First-principles data

Task: estimate the anisotropic Eliashberg theory in PBEsol result for ScZn2 in P6_3/mmc, No. 194.
Answer: anisotropic Eliashberg T_c 1.5 K